First-principles data

Crystal, Symmetry, System, Theory, Remark, Result
monoclinic ZrO2, -, "Zr-site Sr, using elemental reference phases for the atomic chemical potentials", rev-vdW-DF2 with HSE06 band edges, not checked against measurements, defect formation enthalpy with the Fermi energy at midgap 4.30 eV; ground-state defect charge for E_F − E_V = E_g/2 -2 e
zircon (ZrSiO4), -, "Zr-site P, using elemental reference phases for the atomic chemical potentials", r2SCAN with HSE06 band edges, not checked against measurements, defect formation enthalpy with the Fermi energy at midgap 10.24 eV; ground-state defect charge for E_F − E_V = E_g/2 -1 e
wurtzite GaN, P63mc, "Y on Ga's site, with the pure elements as reservoirs", r2SCAN with HSE06 band edges, not checked against measurements, defect formation enthalpy with the Fermi energy at midgap -0.93 eV; ground-state defect charge for E_F − E_V = E_g/2 0.00 e
anatase TiO2, "I4_1/amd, no. 141", "Ti-site Ga, using elemental reference phases for the atomic chemical potentials", rev-vdW-DF2 with HSE06 band edges, not checked against measurements, defect formation enthalpy with the Fermi energy at midgap 5.13 eV; ground-state defect charge for E_F − E_V = E_g/2 -1 e
2H-WS2, P63/mmc, "Ga on W's site, with the pure elements as reservoirs", DFT-HSE06, a lower state may be missing; a hybrid suits this metal reservoir poorly; not checked against measurements, "defect formation enthalpy with the Fermi energy at midgap 4.53 eV; ground-state defect charge for E_F − E_V = E_g/2 -1 e; E_f(q = 0, E_F = E_VBM) 4.87 eV; E_f(q = -1, E_F = E_VBM) 5.32 eV"
cubic perovskite SrTiO3, -, "Ti-site Si, using elemental reference phases for the atomic chemical potentials", rev-vdW-DF2 with HSE06 band edges, not checked against measurements, defect formation enthalpy with the Fermi energy at midgap 1.81 eV; ground-state defect charge for E_F − E_V = E_g/2 0.00 e
orthorhombic Ta3N5, -, "Si at an interstitial site, using elemental reference phases for the atomic chemical potentials", rev-vdW-DF2 with HSE06 band edges, a lower state may be missing; not checked against measurements, defect formation enthalpy with the Fermi energy at midgap -1.00 eV; ground-state defect charge for E_F − E_V = E_g/2 4 e
paratellurite (TeO2), -, "Li at an interstitial site, using elemental reference phases for the atomic chemical potentials", rev-vdW-DF2 with HSE06 band edges, a lower state may be missing; not checked against measurements, defect formation enthalpy with the Fermi energy at midgap -2.04 eV; ground-state defect charge for E_F − E_V = E_g/2 1 e
cubic CaF2, "Fm-3m, no. 225", "F-site Si, using elemental reference phases for the atomic chemical potentials", DFT-HSE06, not checked against measurements, "defect formation enthalpy with the Fermi energy at midgap 8.55 eV; ground-state defect charge for E_F − E_V = E_g/2 3 e; E_f(q = +3, E_F = E_VBM) -5.62 eV; E_f(q = +2, E_F = E_VBM) -0.18 eV; E_f(q = +1, E_F = E_VBM) 5.64 eV; E_f(q = 0, E_F = E_VBM) 12.51 eV"
CuAu-ordered GaAlAs2, P-4m2, "Ru on Ga's site, an ordered alloy, with the pure elements as reservoirs", r2SCAN with HSE06 band edges, not checked against measurements, defect formation enthalpy with the Fermi energy at midgap 2.53 eV; ground-state defect charge for E_F − E_V = E_g/2 0.00 e
4H-SiC, -, "C-site Er, Wyckoff 2a site with 4 Si neighbours, mean distance 1.89 Å, chemical potentials set to the elemental phases", rev-vdW-DF2 with HSE06 band edges, not converged with the cell's size; the guest's 4f shell is frozen; not checked against measurements, defect formation enthalpy with the Fermi energy at midgap 9.05 eV; ground-state defect charge for E_F − E_V = E_g/2 2 e
zinc-blende GaAs, F-43m, "interstitial O, with the pure elements as reservoirs", rev-vdW-DF2 with HSE06 band edges, a lower state may be missing; not checked against measurements, defect formation enthalpy with the Fermi energy at midgap -0.87 eV; ground-state defect charge for E_F − E_V = E_g/2 0.00 e
hexagonal La2O3, P-3m1, "B on O's site, on the 1a site with 6 La + 6 O neighbours at a mean 2.94 Å, with the pure elements as reservoirs", rev-vdW-DF2 with HSE06 band edges, an unsure finite-size correction; not checked against measurements, defect formation enthalpy with the Fermi energy at midgap 5.21 eV; ground-state defect charge for E_F − E_V = E_g/2 5 e
rhombohedral YOF, -, "Si at an interstitial site, using elemental reference phases for the atomic chemical potentials", r2SCAN with HSE06 band edges, a lower state may be missing; the guest may have taken a host atom's site; an unsure finite-size correction; not checked against measurements, defect formation enthalpy with the Fermi energy at midgap 3.60 eV; ground-state defect charge for E_F − E_V = E_g/2 4 e
zinc-blende Ge0.5Si0.5, -, "Si-site Co, using elemental reference phases for the atomic chemical potentials", r2SCAN with HSE06 band edges, not checked against measurements, defect formation enthalpy with the Fermi energy at midgap 1.76 eV; ground-state defect charge for E_F − E_V = E_g/2 -1 e
h-BN, -, "Ru at an interstitial site, using elemental reference phases for the atomic chemical potentials", DFT-HSE06, a lower state may be missing; a hybrid suits this metal reservoir poorly; not checked against measurements, "defect formation enthalpy with the Fermi energy at midgap 4.49 eV; ground-state defect charge for E_F − E_V = E_g/2 1 e; E_f(q = +2, E_F = E_VBM) 0.15 eV; E_f(q = +1, E_F = E_VBM) 1.73 eV; E_f(q = 0, E_F = E_VBM) 4.53 eV; E_f(q = -1, E_F = E_VBM) 9.26 eV"